Calculated properties

Formula; Space group; System; Method; Remark; Result
monoclinic HfO2; -; Ru_Hf, charge -1, spin 1/2, about C1 symmetry, nucleus: Ru with 6 O at 1.99 to 2.23 Å, part of the defect and with the most spin; r2SCAN on HSE06 geometries; "not checked against measurements; the sign means little, as η is near 1"; C_Q(¹⁰¹Ru) 130 MHz
antipolar orthorhombic (Pbca) Hf0.5Zr0.5O2 with Al on 6.25% of the cation sites, Ga on 6.25% of the cation sites and compensating vacancies on 3.12% of the O sites; -; stress-free, one quasi-random Hf14Zr14Al2Ga2O62 cell; r2SCAN+rVV10; -; volume/cation 32.67 Å³
the reaction Al(C2H5)* + H* → Al* + C2H6* on Al-terminated γ-TiAl(110); -; -; RPBE//rev-vdW-DF2; this method puts whole depositions too far uphill; surface reaction energy ΔE, each adsorbate in its own cell 0.69 eV
reaction Ni(iPr-amd)2* → Ni(CH3CH(CH2)NC(CH3)NCH(CH3)CH3)(iPr-amd)* + H* on Al/Ni-terminated NiAl(110) precovered with 21.9 Ni per nm²; -; 1.64 nm² cell, iPr-amd: N,N'-diisopropylacetamidinate; harmonic transition-state theory on rev-vdW-DF2; "this method missed its lab check on clean surfaces' barriers; the barrier may be far too high, as the path may not begin at the reactant's lowest pose; may be too fast, as any rise to the separated fragments isn't counted"; "log10 k_f(200 °C) in s⁻¹ 4.1; log10 k_f(300 °C) in s⁻¹ 5.5; log10 k_f(400 °C) in s⁻¹ 6.4; log10 of the reaction probability per gas-surface collision at 300 °C 0.0"
reaction IrH(PF3)4(g) + SiCl4(g) + 3/2 H2(g) → IrSi(s) + 4 PF3(g) + 4 HCl(g); -; -; CCSD(T) with measured sublimation enthalpies and rev-vdW-DF2's formation energy of the solid; -; ΔH_rxn(298 K) 4.10 eV
amorphous indium gallium zinc oxide with an atomic ratio of In:Ga:Zn = 5:1:3; -; "O atom (bonded to 3 In and 1 Zn; 2.96 Å from the defect) (the lower in coupling of 2 such) at an O vacancy holding one H (charge -1; as H on metal; the missing O was bonded to 1 Ga and 2 Zn; nearest metals In at 1.6 Å, In at 1.8 Å, Zn at 1.9 Å, Zn at 3.5 Å and In at 3.6 Å)"; r²SCAN; "such values missed their lab check; a learned potential made the glass; it may ionize in a larger cell; metals trap two of the electrons, and in HSE06 such forms are almost never as stable as charge +1"; "¹⁷O quadrupole coupling C_Q (eQV_zz/h) 0.84 MHz; EFG asymmetry parameter η 0.37"
amorphous Ga-Zn mixed oxide with a molar Ga-to-Zn ratio of 5:1; -; Ga atom (bonded to 4 O at 1.82 to 1.93 Å), defect-free, melt-quenched sample 1; r2SCAN with semicore states; "such values missed their lab check; a learned potential made the glass"; ⁷¹Ga quadrupole coupling constant (C_Q) 28.7 MHz
pristine α-Al2O3(0001); -; "Si atom (in Cl5Si2; bonded to 3 Cl and Si) of reacted Si2Cl6 (split into Cl5Si2 (on Al and O) and Cl (on Al)), surface concentration Γ = 0.73 nm⁻²"; r2SCAN ΔSCF on r2SCAN+rVV10 geometries; "not checked against measurements; other products may be lower"; "Si 2p3/2 core-level shift with respect to Si bound to 3 Cl and another Si in gaseous Si2Cl6 -1.79 eV; initial-state Si 2p3/2 binding energy shift with respect to Si bound to 3 Cl and another Si in gaseous Si2Cl6 -0.68 eV; Si 2p3/2 final-state shift vs. Si with 3 Cl and one Si as nearest neighbors in Si2Cl6 vapor -1.11 eV"
molybdenum thermal ALD on Mo(321) with Mo((CH3)3CN)2(N(CH3)2)2 in the first half-cycle and HCOOH in the second; -; doses: 10 Pa for 2 s then 100 Pa for 10 s, with 5 s purges; a mean-field microkinetic model on optB88-vdW//rev-vdW-DF2 (worse than guessing on published processes); "this model missed its lab check; every site acts as a step edge in the model; the model has no sink for the precursor's carbon, so any that stays limits growth; saturation is unsure, as dense layers rebuild the surface; self-limited growth"; net growth per cycle (GPC) of Mo at 400 °C 0.99 atoms/nm²
O-covered Ir(111) (0.25 ML, fcc sites, 2×2); -; "O atom (in C6H15O3Si; bonded to C and Si; one of 2 alike) of reacted Si(OEt)4 (split into C6H15O3Si (on Ir and O) and C2H5O (on Ir)), surface concentration Γ = 0.98 nm⁻²"; r2SCAN ΔSCF on r2SCAN+rVV10 geometries; "its lab check passed, but had no case like this; other products may be lower"; O 1s core-level binding energy (CLBE, Fermi-level reference, aligned to one measured peak) 531.38 eV
the gas-phase reaction SiH3(NEt2) + HF → SiH2F(NEt2) + H2; -; -; PBE0-D3(BJ); -; "transition-state imaginary wavenumber (magnitude) 1040 cm^-1; R_TS(F-H) for bond breaking 1.199 Å; R_TS(Si-H) for bond breaking 1.711 Å; H-H distance of the forming bond at the TS 0.971 Å; d(Si-F) of the forming bond in the transition state 2.004 Å"
isolated slab with 5 metal-atom layers built from bulk P42/nmc Hf0.5Zr0.5O2 in the (101) orientation; -; indices defined for lattice constants 3.6, 3.6, 5.2 Å, hafnium and zirconium occupying alternate planes, double-sided adsorption with 1 HF per side in a 45 Å² cell; one-shot HSE06 on r2SCAN+rVV10 orbitals and geometries; "this method missed its lab check; sensitive to the arrangement of H; the k-mesh can miss a band edge"; "ionization energy from the bulk VBM at the surface with the higher vacuum level 8.59 eV; bulk-referenced IP of the surface with the lower vacuum energy 8.52 eV"
Si-terminated NiSi2(111): SiCl3OC(CH3)(CHC(CH3)(O))* -> SiCl2OC(CH3)(CHC(CH3)(O))* + Cl*; -; -; harmonic transition-state theory on optB88-vdW//rev-vdW-DF2; the same calculation in rev-vdW-DF2 missed its lab check on barriers; "log10(k_rev/s⁻¹) at 300 °C, per site at unit coverages -4.4; log10 of the reaction probability per gas-surface collision at 300 °C -0.1"
4H-SiC; P63mc; F on C's site next to interstitial F, 4H polytype, charge +1, spin 1/2, on the quasi-cubic site of C, about C1 symmetry, nucleus: Si with 1 F at 1.80 Å and 3 C at 1.83 to 1.85 Å, 3.63 Å from the atom with the most spin; HSE06; "probably depends on the cell's size; the isotropic part lacks core polarization"; "eigenvalue of A(²⁹Si) closest to zero -17.9 MHz; ²⁹Si A-tensor principal component of second-largest magnitude -18.5 MHz; ²⁹Si A-tensor eigenvalue of greatest magnitude -71.7 MHz"
amorphous Ir35Si65; -; melt-quenched; PBEsol; a learned potential made the glass; "typical Ir–Ir nearest-neighbor distance 2.87 Å; typical interatomic distance from iridium to the closest silicon 2.36 Å; typical Si–Si nearest-neighbor distance 2.46 Å"
baddeleyite (O2Zr); -; Cl_O–O_i complex, most stable geometry for each charge state; r²SCAN; "the supercell may bias an open shell's anisotropy; not checked against measurements"; "lowest principal elastic dipole moment at charge -2 and E_F = E_v (positive sign: defect expands the lattice) 8.4 eV; middle of the three eigenvalues of the elastic dipole P, charge state q = -2, Fermi level pinned at the VBM, P > 0 for expansion 13.6 eV; largest principal value of the elastic dipole tensor in charge state -2 with the Fermi level at the VBM (positive for lattice expansion) 20.7 eV"